| Crystal | Symmetry | System | Method | Remark | Result |
|---|---|---|---|---|---|
| interfacial N dangling bond backed by three Ga, with F added, in SiO2 on the polar faces of GaN | - | 1.0 Å from the SiO2/N-face GaN(000-1) interface (interface 2), on the GaN side | r2SCAN meta-GGA | one site in one model; the site was built around H, so may be tight; a lower structure may be missing; not checked against measurements | energy gain on capture of a free F atom (positive if bound) without change of the charge state 0 2.13 eV; F BE w.r.t. isolated atom (Fermi level at GaN VB maximum, positive = bound) 2.13 eV |
| rutile tin dioxide | - | complex of a niobium-for-tin substitution and a gallium-for-tin substitution, ground-state configuration in each charge state | HSEsol | the supercell may bias an open shell's anisotropy; not checked against measurements | minimum principal component of the elastic dipole tensor, charge state +1, Fermi level at the valence band maximum (positive for expansion) -14.2 eV; intermediate principal value of the elastic dipole tensor (positive = expansive) for charge state +1, Fermi level at the VBM -10.2 eV; P1 in the +1 charge state for EF = Ev (elastic dipole principal values ordered P1 ≥ P2 ≥ P3, positive for dilatation of the crystal) 1.1 eV |
| Mo2N (dimolybdenum nitride) | I41/amd | suspended (100)-oriented film, 0.21 nm in thickness,, 1 monolayer, 300 K, transport along [010] | r2SCAN meta-GGA | not checked against measurements; magnetic here, unlike the bulk, perhaps spuriously | conductance per unit width in the ballistic limit (Fermi energy shifted by -0.2 eV) 2.90 G₀/nm; conductance per unit width in the ballistic limit (Fermi energy shifted by -0.1 eV) 2.99 G₀/nm; conductance per unit width in the ballistic limit (Fermi energy shifted by +0.1 eV) 2.46 G₀/nm; conductance per unit width in the ballistic limit (Fermi energy shifted by +0.2 eV) 1.90 G₀/nm |
| 4H-silicon carbide | P63mc | complex of a nitrogen-for-carbon substitution and a beryllium-for-silicon substitution, 4H polytype, q = 0, S = 1/2, C(h)–Si(h) pair, ≈Cs point group | DD-PBE0 on HSE06 geometries | - | total beryllium spin population 0.06 electrons; total carbon spin population 0.88 electrons; total nitrogen spin population 0.01 electrons; total silicon spin population 0.05 electrons |
| hydroxylated α-cristobalite SiO2(101) (single silanols, 4.9 OH/nm²) | - | reaction O-H* + O-Mg(C5H5)* → (O)2Mg* + CpH (later ligand exchange; following O-H* + MgCp2 → O-Mg(C5H5)* + CpH; the grafted Mg is bonded to one O and one OH of the surface), cell area 1.63 nm² | rev-vdW-DF2//r2SCAN+rVV10 | r2SCAN+rVV10 missed its lab check on barriers; a lower path may exist; may be largely strain | activation energy 0.23 eV; reverse activation barrier Ea,r with respect to the adsorbed products 0.41 eV; overall activation energy (maximum energy increase from any state to any later state, including desorption) 0.85 eV |
| indium zinc oxide (amorphous, 1 In per 1 Zn) | - | Zn atom (bonded to 5 O; 2.66 Å from the defect) at an O vacancy (charge 0; the missing O was bonded to 2 In and 2 Zn; nearest metals In at 1.4 Å, Zn at 1.7 Å, In at 2.6 Å, Zn at 2.7 Å and Zn at 3.0 Å) | r2SCAN meta-GGA | not checked against measurements; a learned potential made the glass; it may ionize in a larger cell; with the core hole its sign may differ | Zn 1s BE shift (initial state only) vs. mean Zn BE of the defect-free film -0.05 eV; initial-state Zn 1s core-level binding energy shift relative to the same atom in the defect-free structure 0.03 eV |
| a shorted capacitor of polar (Pca21) Hf0.5Zr0.5O2 (111) between Ru(0001) electrodes | - | 6 cation planes thick, ordered alloy, hcp Ru strained to fit the film, single domain, polarization counted from cubic fluorite, with Ga in place of all the outermost cations and 1/2 O removed for each outermost cation at its top interface | LDA on r2SCAN+rVV10 geometries | not checked against measurements; an interface reacted | ΔΦBn (mean of top and bottom interfaces, up minus down polarization) 0.15 eV; energy difference between polarization states (up minus down) -0.64 J m-2 |
| indium zinc oxide (amorphous, 2 In per 1 Zn) | - | O atom (bonded to 1 In and 2 Zn at 1.90 to 2.13 Å), quenched, defect-free, sample ID 3 | HSE06 on r2SCAN geometries | such values missed their lab check; a learned potential made the glass | oxygen-17 quadrupolar coupling C_Q 4.47 MHz |
| dissociation of adsorbed HCOOH to adsorbed CHOH and O on Rh(111) with 1.9 preadsorbed acetylacetonate ligands per nm² | - | 1.57 nm² cell, acac: acetylacetonate | harmonic transition-state theory on RPBE//rev-vdW-DF2 | the barrier may be too high, as the path starts above the reactants' lowest state | decadic logarithm of the forward rate coefficient in s⁻¹ at 200 °C -2.5; decadic logarithm of the forward rate coefficient in s⁻¹ at 300 °C 0.1; decadic logarithm of the forward rate coefficient in s⁻¹ at 400 °C 2.0; log10 of the reverse rate constant in s⁻¹ at 300 °C, per site at unit coverages 5.9; log10 of the reactive sticking coefficient at 300 °C, neglecting site blocking by the layer -17.6 |
| Al(CH3)3 adsorbed on Al-terminated Ni2Al3(10-11) | - | - | rev-vdW-DF2 | some starts fell apart, so it may be short-lived | change in zero-point energy upon adsorption 0.02 eV; net charge of the adsorbed species by Bader analysis -0.57 e; adsorption-induced work function change at a coverage of one adsorbate per 1.21 nm² 0.01 eV; highest harmonic vibrational frequency of the adsorbate 3008 cm^-1 |
| interstitial O near the interface of amorphous HfO2 on amorphous In3GaZn2O8 | - | 5.1 Å into the amorphous HfO2 from interface 1, bonded to 2 Hf + 1 O at charge 0, bonded to 3 Hf at charge -2 | HSE06 hybrid DFT | one site in one model; a metastable level; includes a wider rearrangement of the stack; this method missed its lab check; includes rebonding | ε_vert(-1→-2) − E_VBM(a-In3GaZn2O8) 2.67 eV; E_relax after vertical transition (-1 → -2) 1.73 eV; ε_vert(-2→-1) − E_VBM(a-In3GaZn2O8) -0.32 eV; E_relax after vertical transition (-2 → -1) 1.26 eV; mass-weighted structural difference between the equilibrium geometries in charge states -1 and -2 16.7 amu^½ Å |
| interstitial O near the interface of HfO2/SiO2 on Si(110) | - | 1.1 Å into the amorphous SiO2 film, measured from interface 1 (top (110) surface of Si in contact with SiO2), bonds to Si: 2 at charge 0, 2 at charge -2 | HSE06 hybrid DFT | one site in one model; its rebonding leaves an atom further out short of a bond; the defect moves or rebonds away from this site; this method missed its lab check | disproportionation energy U_eff for 2 D^q → D^(q+1) + D^(q−1), q = -1 -4.27 eV |
| bare anatase TiO2(101) | - | N atom (in C8H24N4Ta; bonded to 2 C and Ta, and to Ti of the surface; one of 3 alike) of the adsorbed product of the step Ta(NMe2)5 → Ta(NMe2)4* + NMe2*, coverage 0.86 per nm² | r2SCAN ΔSCF on r2SCAN+rVV10 geometries | not checked against measurements; the product may have lower forms | N 1s core-level shift referenced to N with 2 C neighbours and one Ta neighbour in Ta(NMe2)5 vapour, averaged over 5 such atoms 0.75 eV; initial state contribution to the N 1s XPS shift relative to N bonded to 2 C and Ta in Ta(NMe2)5 vapour, mean of 5 such atoms 2.13 eV; final-state component of the N 1s XPS shift relative to N with 2 C and Ta neighbors in gaseous pentakis(dimethylamido)tantalum, a mean over 5 such atoms -1.38 eV |
| wurtzite aluminum nitride | - | complex of hydrogen at an interstitial site and a hafnium-for-aluminum substitution, charge 0, atom: Hf with 1 H at 1.85 Å and 4 N at 2.04 to 2.11 Å, part of the defect | r2SCAN meta-GGA | - | Hf Bader charge q (ground state) 2.24 e |
| a-GeSe2 | - | one Cl2 molecule, site of lowest insertion energy in one supercell, nearest atom of the unperturbed glass 3.25 Å from its center, tightest contact Cl–Se 2.69 Å, thermal motion neglected | r2SCAN+rVV10 | a learned potential made the glass; for the intact gas, which may also react with the glass; the gas is partly an ion, which semilocal DFT favours | rigid-host harmonic ω_max of the guest 280 cm^-1; harmonic vibrational frequency of the guest's 2nd highest mode with the glass atoms frozen 180 cm^-1; harmonic vibrational frequency of the guest's 3rd highest mode with the glass atoms frozen 150 cm^-1; harmonic wavenumber ν̃ of the 4th highest guest mode in a rigid glass matrix 80 cm^-1; harmonic wavenumber ν̃ of the 5th highest guest mode in a rigid glass matrix 70 cm^-1; harmonic wavenumber ν̃ of the 6th highest guest mode in a rigid glass matrix 50 cm^-1 |
| MgZnO2 (Pmc21) with 12.5% of the Zn sites occupied by Nb (2.6×10²¹ cm⁻³) | - | ordered alloy, neutral dopant supercell, cell not relaxed after doping (undoped r2SCAN lattice), m site, no spin-orbit | LAK on r2SCAN geometries | not checked against measurements; the host is distorted throughout the cell; another form is close in energy, and other methods may prefer it | calculated mean energy of the majority-spin Nb d level in the gap relative to the VBM 3.17 eV; calculated low-energy edge of the majority-spin niobium d level in the forbidden gap, referenced to the valence band top 3.14 eV; calculated E_top of the majority-spin Nb d gap level − E_VBM 3.19 eV; occupation of the majority-spin Nb d level in the band gap 100 %; Nb character of the majority spin in-gap Nb d level 80 % |